First-principles data

Compound, Space group, Theory, Result
hexagonal Sc2ZnAl3, P6_3/mmc, DFT-r2SCAN, mean Bader basin volume (Sc) 12.8 Å³; mean Bader basin volume (Zn) 22.1 Å³; mean Bader basin volume (Al) 19.3 Å³
Ni20Al3B6, Fm-3m, DFT-r2SCAN, elastic constant (C11) 361 GPa; elastic constant (C12) 178 GPa; elastic constant (C44) 105 GPa
CaSc2S3, P-3m1, DFT-r2SCAN, states at the Fermi level per eV per atom of its element (Ca 3d) 0.089; states at the Fermi level per eV per atom of its element (Sc 3d) 0.84; states at the Fermi level per eV per atom of its element (S 3p) 0.031
orthorhombic In7Sn5, Pmm2, DFT-r2SCAN, interband ε2 (3 eV) 6.1; interband ε2 (5 eV) 1.2
triclinic Mn3Cr2Sb(PO4)6, P1, r²SCAN+U, "sizes of spin moments (with spin-orbit coupling, Cr) 2.51 μB"
tetragonal Ca2Ni3PdSb4, P-4m2, DFT-r2SCAN, mean Bader basin volume (Ca) 14.4 Å³; mean Bader basin volume (Ni) 16.3 Å³; mean Bader basin volume (Pd) 21.2 Å³; mean Bader basin volume (Sb) 26.2 Å³
triclinic CsGdCl4, P-1, r²SCAN+rVV10, largest spin moment within a sphere 6.95 μB
monoclinic LaY3Ni2, C2/m, DFT-r2SCAN, net magnetic moment 0.06 μB per atom